First-principles data

Sr2GeTcO6 [P2/c]
functional: r2SCAN
theoretical density: 6.26 g cm⁻³
energy relative to competing phases: 50 meV/atom
cohesion energy: 5.50 eV per atom

FeIrGeAs [P21/m]
functional: r2SCAN
cell volume per atom: 14.8 Å3/atom